Simulation summary

| compound | symmetry | theory | shear modulus [GPa] | Young's modulus [GPa] | Poisson ratio | density [g/cm³] | hydrostatic bulk modulus [GPa] | universal anisotropy index |
|---|---|---|---|---|---|---|---|---|
| AgAuO₂ | P2₁/c, monoclinic | r²SCAN | 21.1 | 58.0 | 0.38 | 9.67 | 72.9 | 4.0 |